Simulation summary

formula  case  method  remark  TS C···H distance (bond cleavage) [Å]  transition-state H–O distance for the bond being formed [Å]  magnitude of the TS imaginary frequency with the slab atoms held fixed [cm^-1]  transition-state net Bader charge of the adsorbate [e]  zero-point energy correction to the forward activation energy [eV]
Ru(acac)2 + O → Ru(CH$_{3}$C(O)CHC(CH$_{2}$)O)(acac) + OH (all species adsorbed on Ru(10-15))  acac: acetylacetonate  rev-vdW-DF2  the barrier may be too low, as DFT didn't follow the whole path  1.51  1.15  994  -1.76  -0.15